## α-cristobalite SiO₂(101) surface with 4.9 single silanol groups per nm², band of the antisymmetric Si-O stretch of OH bonded to Si (one mode per cell) at the reacting site before the step Si-O-H* + HfCl4 → Si-O-HfCl3* + HCl (earlier: SiCl4 binds at O-H and loses Cl as HCl, then H2O replaces the grafted group's Cl with OH, releasing HCl (three times)), lateral cell size 1.6 nm²
r2SCAN+rVV10 results
remark: such values missed their lab check in r2SCAN+rVV10
harmonic wavenumber: 982 cm-1
harmonic wavenumber with D in place of H: 988 cm-1

## β-Si₃N₄(0001) surface terminated with 6.0 NH₂ and 6.0 NH per nm², band of the antisymmetric C-H stretch of CH2 bonded to C and Si (one mode per cell) at the reacting site after the step N-H* + Si(nPr)(OMe)3 → N-Si(nPr)(OMe)2* + MeOH, lateral cell size 1.5 nm²
rev-vdW-DF2 results
remark: such values missed their lab check in r2SCAN+rVV10; the product may have lower forms
harmonic wavenumber: 2938 cm-1

## 4H-SiC [P63mc], P on Si's site next to a vacancy of Si, 4H polytype, charge -1, Cs symmetry, local vibrational mode: the highest of 2, mainly a stretch of C-P
RPBE at r2SCAN's lattice results
harmonic wavenumber: 1009 cm-1

## bare Ir(111), band of the C-C stretch of CH bonded to two C and Pt (mixed with the bend of CH bonded to two C and Pt; bend of CH bonded to two C, Ir and Pt; the highest in wavenumber of 3 such; one mode per cell) at the reacting site after the step Pt(MeCp)Me3 → C9H15Pt* + H* (Pt(MeCp)Me3 dissociates at a C-H bond of the ring's methyl), 1.0 nm² cell
PBEsol results
remark: such values missed their lab check in r2SCAN+rVV10; the product may have lower forms
harmonic wavenumber: 1380 cm-1

## hexagonal La2O3 [P-3m1], Zr on La's site next to interstitial H, charge 0, C1 but nearly Cs symmetry, local vibrational mode: the 5th highest of 5, mostly of atoms other than the defect's H
r²SCAN results
remark: its lab check passed, but had no case like this; the structure may be metastable in r2SCAN; may lie within the host's longitudinal optical band
harmonic wavenumber: 560 cm-1

## AlN(10-10), with one NH2 on each top Al and one H on each top N, band of the scissor of NH2 bonded to Hf (mixed with the scissor of NH2 bonded to Al; 3 modes per cell) at the reacting site before the step N-H* + N-Hf(NH2)3* → (N)2Hf(NH2)2* + NH3 (earlier: HfCl4 binds at N-H and loses Cl as HCl, then NH3 replaces the grafted group's Cl with NH2, releasing HCl (three times)), 0.9 nm² cell
rev-vdW-DF2 results
harmonic wavenumber (intensity-weighted mean): 1500 cm-1

## alpha-Ge, substitutional Al neighboring substitutional N, at the measured lattice, charge 0, C3v symmetry, local vibrational mode: the 2nd highest of 4, 2-fold degenerate
PBEsol results
harmonic wavenumber (64-site cell, one k-point): 381 cm-1

## tetragonal rutile O₂Sn, Ga replacing Sn neighboring N replacing O, charge +4, C1 symmetry, local vibrational mode: the 2nd highest of 4 found about its light atoms, an asymmetric O-N-O stretch
PBEsol at r2SCAN's lattice results
remark: its lab check passed, but had no case like this
harmonic wavenumber: 1159 cm-1

## sphalerite SeZn, In replacing Zn neighboring a H interstitial defect, charge 0, C3v symmetry, local vibrational mode: the 2nd highest of 2, a bend or wag of H across its bond to In, 2-fold degenerate
r²SCAN results
harmonic wavenumber: 689 cm-1
harmonic wavenumber (64-site cell, one k-point): 703 cm-1
harmonic wavenumber (D in place of the defect's H): 492 cm-1

## polar orthorhombic HfO₂ [Pca2₁], N replacing O neighboring Ti replacing Hf, charge +1, at a 3-fold site of O, C1 symmetry, local vibrational mode: the only one, mainly a stretch of O-N
r²SCAN results
remark: its lab check passed, but had no case like this; may lie within the host's longitudinal optical band
harmonic wavenumber: 821 cm-1
harmonic wavenumber (¹⁵N in place of ¹⁴N at the defect's N): 808 cm-1
harmonic wavenumber (¹⁸O in place of ¹⁶O at an O 1.51 Å from the defect's N): 806 cm-1

## Si(001)-2×1 surface without adsorbates, band of the rock of SiH3 bonded to Si (one mode per cell) at the reacting site after the step Si2H6(g) → Si2H5* + H* (at the two atoms of one dimer (bare Si and bare C)), lateral cell size 2.4 nm²
r2SCAN+rVV10 results
remark: the product may have lower forms
harmonic wavenumber: 476 cm-1

## wurtzite GaN [P63mc], B on Ga's site next to interstitial Ga, charge +1, Cs symmetry, local vibrational mode: the 2nd highest of 2, in a phonon gap
HSE06 at r2SCAN's lattice results
remark: its lab check passed, but had no case like this
harmonic wavenumber: 499 cm-1

## hydroxylated α-Al₂O₃(0001) (15.3 bridging OH/nm²), band of the symmetric C-H stretch of CH3 bonded to Al (5 modes per cell) at the reacting site after the step O-SiMe3* + Al2Me6 → O-Al2Me5* + SiMe4 (earlier: SiMe3(NMe2) binds at O-H and loses NMe2 as HNMe2), lateral cell size 1.4 nm²
rev-vdW-DF2 results
remark: such values missed their lab check in r2SCAN+rVV10; the product may have lower forms
harmonic wavenumber (intensity-weighted mean): 2898 cm-1

## Si₀.₅Ge₀.₅(100), dimers OH-terminated on Si and H-terminated on Ge, alternating sides along the row, band of the bend of OH bonded to Si (mixed with the Si-O stretch of OH bonded to Si; motion of the slab's own bonds; one mode per cell), lateral cell size 1.2 nm²
rev-vdW-DF2 results
remark: one random arrangement of the alloy
harmonic wavenumber: 859 cm-1

## zincite (OZn), In replacing Zn neighboring N replacing O, charge 0, C3v symmetry, local vibrational mode: the 2nd highest of 2, 2-fold degenerate
PBEsol at r2SCAN's lattice results
remark: its lab check passed, but had no case like this
harmonic wavenumber: 607 cm-1

## 2H-Se₂W, Mo replacing W neighboring a H interstitial defect, 2H polytype, at the measured lattice, charge +1, Cs symmetry, local vibrational mode: the highest of 3 found about its light atoms
PBEsol results
harmonic wavenumber: 1357 cm-1